Calculated properties

r2SCAN+rVV10, against HSE06's band edges run on In2TeSe4 (I4/m), antimony at the tellurium position finished: ionization energy of the deepest defect level, measured from the nearer band edge = 1.00 eV, depth of the donor charge transition level from the CBM = 1.00 eV, acceptor transition level of the dopant relative to the valence-band maximum = 1.65 eV
r2SCAN+rVV10, against HSE06's band edges run on Mg2TeSe (R3m), lithium at the magnesium position finished: ionization energy of the deepest defect level, measured from the nearer band edge = 0.80 eV, energy of the defect's acceptor level (E_VBM = 0) = 0.80 eV, classical capture barrier = 0.95 eV, acceptor-related emission peak energy = 1.35 eV
r2SCAN, against HSE06's band edges run on SnTa2O6 (C2/c), Sn vacancy finished: ionization energy of the deepest defect level, measured from the nearer band edge = 0.70 eV
r2SCAN, against HSE06's band edges run on bixbyite In2O3 (Ia-3), interstitial Ag finished: ionization energy of the deepest defect level, measured from the nearer band edge = 0.85 eV
r2SCAN+rVV10, against HSE06's band edges run on Cs2In2Sb3 (P21/c), hydrogen in an interstitial position finished: ionization energy of the deepest defect level, measured from the nearer band edge = 0.65 eV, depth of the donor charge transition level from the CBM = 0.83 eV, energy of the defect's acceptor level (E_VBM = 0) = 0.65 eV, ΔE_form(H_i, q = +1) at the VBM = 0.80 eV
r2SCAN+rVV10, against HSE06's band edges run on tritin tetraoxide (P21/c), antimony at the tin position finished: ionization energy of the deepest defect level, measured from the nearer band edge = 0.35 eV, dopant donor level below the CBM = 0.35 eV, energy of the defect's acceptor level (E_VBM = 0) = 2.44 eV
r2SCAN+rVV10, against HSE06's band edges run on Ca2ZnAsN (P21/m), carbon at the nitrogen position finished: ionization energy of the deepest defect level, measured from the nearer band edge = 0.39 eV, energy of the defect's acceptor level (E_VBM = 0) = 0.39 eV, classical capture barrier = 0.55 eV, acceptor-related emission peak energy = 0.78 eV
r2SCAN, against HSE06's band edges run on alpha-dibismuth trimolybdenum dodecaoxide, aluminum in an interstitial position finished: ionization energy of the deepest defect level, measured from the nearer band edge = 1.08 eV
r2SCAN, against HSE06's band edges run on In3GaO6 (Ia-3), nickel in an interstitial position finished: ionization energy of the deepest defect level, measured from the nearer band edge = 1.36 eV
r2SCAN, against HSE06's band edges run on Ba2Y2O5 (C2/m), Na on Y's site finished: ionization energy of the deepest defect level, measured from the nearer band edge = 1.45 eV
a hydrogen-like model (on r2SCAN+rVV10's band mass) run on Hg3CdTe4 (P-43m), hydrogen in an interstitial position (remark: a hydrogen-like estimate) finished: ionization energy of the deepest defect level, measured from the nearer band edge = 0.00 eV, depth of the donor charge transition level from the CBM = 0.00 eV
r2SCAN, against HSE06's band edges run on wurtzite gallium mononitride, zinc at the gallium position finished: ionization energy of the deepest defect level, measured from the nearer band edge = 0.57 eV, energy of the defect's acceptor level (E_VBM = 0) = 0.57 eV
r2SCAN+rVV10, against HSE06's band edges run on Mg3ZnTe4 (P-43m), copper at the magnesium position finished: ionization energy of the deepest defect level, measured from the nearer band edge = 0.91 eV, depth of the donor charge transition level from the CBM = 2.57 eV, E_A − E_V for Cu = 0.91 eV
r2SCAN, against HSE06's band edges run on YTa3N6 (P21/m), selenium in an interstitial position finished: ionization energy of the deepest defect level, measured from the nearer band edge = 0.48 eV
a hydrogen-like model (on r2SCAN+rVV10's band mass) run on Pb2SbI (R-3m), hydrogen in an interstitial position (remark: a hydrogen-like estimate) finished: ionization energy of the deepest defect level, measured from the nearer band edge = 0.00 eV, energy of the defect's acceptor level (E_VBM = 0) = 0.00 eV
r2SCAN, against HSE06's band edges run on CF-type calcium monoaluminate, aluminum interstitial finished: ionization energy of the deepest defect level, measured from the nearer band edge = 2.38 eV